Simulation summary

When the (001) surface of Sc3BiTe2 [Immm] (12.4 Å film) is calculated with r2SCAN, the workfunction is 3.19 eV.

We ran HSE12s on S substituting for O (1-fold site) in a sheet of ZrW2O8 (1 in 24) (remark: doubtful) and found that its CBM depth below vacuum is 4.98 eV.

We ran MACE-MPA-0 (machine-learned potential) on CoPt8 [I4/mmm, No. 139] and found that its incompressibility is 255 GPa.

When the point defect N_As (next to 2 B) in In2GaBAs4 [Pmm2, No. 25] (1 in 16) is calculated with r2SCAN, the ΔE_sub is 0.08 eV.

We ran PBEsol on the (101) Ta4PtNi surface [P4/mcc, No. 124] (3.9 Å film) and found that its workfunction is 4.47 eV.

When the (101) surface of Sr6Sb3O2 [I4/mmm] (14.6 Å film) is calculated with PBEsol, the theoretical bandgap energy is 0.00 eV.

We ran PBEsol on the point defect V_O^0 (3-fold site) in BaCaRu2O8 [R-3, No. 148] (36-atom cell, from the pure elements) (remark: doubtful) and found that its defect formation enthalpy ΔH_f is 2.17 eV.

When C substituting for N in LiUN2 [I41/amd] (1 in 16) is calculated with HSE06, the total magnetization of the cell is 7 Bohr magnetons and the largest on-site spin moment is 0.981 Bohr magnetons.

When a film, in (001) orientation, of Ti5O2 (about 8 Å thick) is calculated with PBEsol, the workfunction is 3.12 eV.

We ran HSE06 on Mg2AgInSe4 [I-42m, No. 121] and found that its incompressibility is 49 GPa.

We ran PBEsol on Nb8TaIr23 [P4/mmm, No. 123] and found that its DOS near E_F (about ±0.4 eV) is 0.470 states/eV per atom.

Experimentally, Co (Fm-3m) has a mean surface energy of 2.282 J/m² (high temperature, near melting point). We ran HSE06 on the (111) fcc Co surface (10.0 Å film) (remark: doubtful: it includes the strain energy of another functional's geometry) and found that its E_surf is 2.31 J m-2.

We ran PET-OMAD-S (machine-learned potential) on Mg3Rh2Cu [P4/mmm, No. 123] and found that its formation enthalpy is -0.32 eV/atom.

When the (001) MoSi2-type OsAl2 surface (8.3 Å film) is calculated with LAK, the workfunction is 2.98 eV.

When the (010) Ga2AlB2As5 surface [Cm, No. 8] (5.6 Å film) is calculated with HSE06, the nearest-neighbor distance averaged over all atoms is 2.210 angstrom, the film thickness t from the outermost nuclear positions is 4.602 angstrom and the shortest interatomic contact is 2.014 angstrom.

We ran HISS+SOC on the (100) surface of CsRbH2Cl4 [I422] (3.6 Å film) and found that its theoretical E_g (direct) is 6.986 eV.

When Ca2MgIn3Zn8 [P-4m2] is calculated with MS0 (remark: doubtful: it includes the strain energy of another functional's geometry), the formation enthalpy is -0.13 eV/atom.

We ran HISS on the (10-11) hexagonal Gd2O2S surface (5.9 Å film) (remark: doubtful: it includes the strain energy of another functional's geometry) and found that its E_surf is 1.77 J m-2.

We ran r2SCAN+rVV10 on Se substituting for Cl in SnClI [Pnma] (1 in 8) and found that its a-axis length is 8.592 angstrom, its b is 4.349 angstrom, its c lattice constant is 10.21 angstrom, its ⟨d⟩ from the doped site to its 3 NNs is 2.798 angstrom and its ΔV/V (per-atom volumes) is 0.524 %.

When the (001) Au4Al surface [I4/m, No. 87] (9.5 Å film) is calculated with HSE06, the workfunction is 4.37 eV.

Measurements on bulk TiAl3 (phase not stated) find a band gap of 0 eV (metallic, no gap). When the (111) L12 TiAl3 surface [Pm-3m, No. 221] (9.1 Å film) is calculated with LDA, the theoretical bandgap energy is 0.00 eV.

When the point defect V_Cu^0 (next to 6 Ag and 6 Cu) in Ag2Cu7 [P-31m, No. 162] (27-atom cell, Ag-rich) is calculated with PET-OMAD-S (machine-learned potential), the defect formation enthalpy ΔH_f is 0.92 eV.

We ran SCAN on Be2GeSiAs2P2 [P1, No. 1] and found that its cell volume per atom is 18.1 Å³ per atom.

We ran HSE06 on the (10-11) hexagonal HfB2 surface (10.6 Å film) and found that its DOS near E_F (about ±0.2 eV) is 0.197 states/eV per atom.

We ran WC on MnZn2O3 [Cc, No. 9] and found that its largest on-site spin moment is 4.321 Bohr magnetons.

When Sn4SiCGe4 [P1, No. 1] is calculated with WC (remark: doubtful: it includes the strain energy of another functional's geometry), the energy of mixing ΔE_mix (reference states: Si5CGe4 and Sn5CGe4, both in space group I-4) is 0.806 meV/atom.

When TaNbAs2Se2 [C2/c] is calculated with PET-OMat-S (machine-learned potential), the incompressibility is 107 GPa.

We ran PBEsol on the point defect V_Zr^0 in Zr2TiIn [P4/mmm, No. 123] (32-atom cell, from the pure elements) and found that its defect formation enthalpy ΔH_f is 2.23 eV.

When the (010) AuSnSbTe3 surface [P2_1/m, No. 11] (8.6 Å film) is calculated with vdW-DF2, the IP is 4.78 eV.

When the (100) SrPtAgGa2 surface [P4/nmm, No. 129] (4.4 Å film) is calculated with r2SCAN, the workfunction is 3.28 eV.

When the (100) GdScGe surface [I4/mmm, No. 139] (4.2 Å film) is calculated with HSE12s, the largest on-site spin moment is 7.319 Bohr magnetons.

We ran r2SCAN+D3(BJ) on a 2D form of HgGaTeI [P3m1, No. 156] (2 layers) and found that its energy of cleavage is 0.26 J m-2.